Formula	Symmetry	System	Functional	Remark	Result
aqueous-phase H₃O⁺-promoted hydrolysis of the Si–O linkage in Si(OH)₃-OH	-	plus 4 explicit H2O, etchant conc. 1 M, proceeding associatively on a path other than the lowest found	ωB97M-V/SMD//B3LYP-D4	this method missed its lab check; probably too high, as the hydronium must stay beside the bond	ΔG‡ at 25 °C (maximum rise in G from the reactants or any prior minimum) 74.3 kJ/mol
amorphous In-Zn oxide (In:Zn = 5:1)	-	In atom (bonded to 6 O; 3.18 Å from the defect) at two interstitial H from a split H2 (charge 0; as one H on metal and a hydroxyl; the metals nearest to either H are In at 1.8 Å, Zn at 2.3 Å, In at 2.6 Å, In at 2.8 Å and In at 3.2 Å)	r2SCAN	not checked against measurements; a learned potential made the glass; with the core hole its sign may differ	ΔEB(In 1s, initial state) with respect to the pristine-film In average -0.47 eV; initial-state contribution to the In 1s binding energy shift, referenced to the same atom with no defect present -0.07 eV
CHCCH(O)CHCCH* + O* → CHCCHCH(O)CC* + OH* on Rh(100)	-	-	optB88-vdW//rev-vdW-DF2	not checked against measurements	surface reaction energy ΔE, each adsorbate in its own cell 0.24 eV
one B adatom on a bare (001)-oriented surface of the tetragonal W₂N polymorph with the β-Mo₂N crystal structure	-	-	RPBE	the same calculation in r2SCAN+rVV10 missed its lab check on barriers; the adatom is metastable, as it's lower once it enters or rearranges the surface; it may sink or react before it hops; the surface is metastable, as it has a lower form	hopping diffusion barrier E_hop along the lowest-barrier direction 2.253 eV
GaAs	F4̄3m	substitutional Si on the Ga site at the Ga core of the undissociated 60° dislocation, Burgers vector 1/2⟨110⟩, line along ⟨110⟩, glide plane (111), core structure: glide set, with a 5/7 ring and a single period, one defect per 16.0 Å of line	r2SCAN	-	nearest-neighbour distance of Si in the bulk, charge state +1 2.40 Å; Löwdin charge of Si in the bulk, charge state +1 0.38 e
reaction Ti(N(CH3)2)2Cl2* → Ti(N(CH3)2)Cl2* + N(CH3)2* on Al-terminated Al3Ti(110) precovered with 7.1 CH3 per nm²	-	slab cell with a surface area of 1.4 nm²	RPBE//rev-vdW-DF2	an adsorbed state may be short-lived; the layer has a lower arrangement that the search missed; the layer rearranges into a higher form than its reference, and a lower one may exist; the search may have missed a lower arrangement of the layer; the layer is metastable; only an estimate, as no saddle converged; the reactant is unbound in this method, so this means little	ETS − EIS, with the adsorbed reactant as initial state 5.39 eV
parallel-plate capacitor of wurtzite-type Al₀.₆₇Sc₀.₃₃N(0001) with both Mo(110) plates grounded	-	8 cation planes thick, ordered alloy with zigzag chains of the rarer cation, bcc Mo strained to fit the film, single domain, with Mg in place of all the outermost cations at its top interface, at the top electrode	RPBE on r2SCAN+rVV10 geometries	the same calculation in r2SCAN+rVV10 missed its lab check; an interface reacted; includes any change in the interface's bonding	n-type SBH difference between polarization states (away from minus toward the electrode) 0.55 eV
bixbyite In₂O₃	Ia3̄	substitutional Al impurity at the In site next to a substitutional Zn impurity at the In site (Al_In–Zn_In), charge 0, spin 1/2, on the In site with 6 O at a mean 2.18 Å and the In site with 6 O at a mean 2.19 Å, about C1 symmetry, nucleus: O with 1 Al at 1.99 Å and 2 In at 2.24 to 2.35 Å, with the most spin	DD-PBE0 on HSE06 geometries	a lower, rearranged state exists	isotropic part of the ¹⁷O hyperfine tensor -47.2 MHz; A_dip(¹⁷O) (A∥ = A_iso + 2A_dip) -120 MHz; quadrupolar coupling constant χ of oxygen-17 -12.8 MHz; atomic spin population (Voronoi partitioning) 0.801 electrons
ordered Hf₀.₅Zr₀.₅O₂	Pc	substitutional C impurity at the O site next to a substitutional C impurity at the O site (C_O–C_O), ordered alloy, ground-state structure in each charge state	HSE06	not checked against measurements	change in defect formation energy at -1.5% volumetric strain under hydrostatic deformation, charge state 0 150 meV; change in defect formation energy at +1.5% volumetric strain under hydrostatic deformation, charge state 0 -151 meV; ΔE_form (-2% biaxial strain, (001) plane, q = 0) 700 meV; ΔE_form (+2% biaxial strain, (001) plane, q = 0) -706 meV; formation energy relative to the unstrained crystal at -1% strain under [100] uniaxial stress, defect charge 0 129 meV; formation energy relative to the unstrained crystal at +1% strain under [100] uniaxial stress, defect charge 0 -134 meV
Ho-doped monoclinic HfO₂ (P21/c) with Ho on 12.5% of cation sites and charge-compensating vacancies on 3.12% of O sites	-	σ = 0, single SQS configuration, Hf₂₈Ho₄O₆₂	r2SCAN+rVV10	not checked against measurements	ΔE vs. Pca2_1 -19.5 meV per formula unit
amorphous In-Ga-O with In:Ga = 2:1	-	O atom (bonded to 3 In and 1 Ga; 2.95 Å from the defect) at an O vacancy holding one H (charge +1; as H on metal; the missing O was bonded to 1 In and 2 Ga; nearest metals Ga at 1.9 Å, Ga at 2.5 Å, In at 2.6 Å, In at 2.9 Å and Ga at 3.6 Å)	HSE06 on r2SCAN geometries	such values missed their lab check; a learned potential made the glass	¹⁷O C_Q 3.94 MHz
H2 adsorbed on bare TiN(111), ending in Ti	-	coverage 1.08 per nm², intact	vdW-DF2	the same calculation in r2SCAN+rVV10 missed its lab check; at best metastable, as a reacted form is lower in r2SCAN+rVV10	Ead (negative values indicate attraction to the surface) -0.25 eV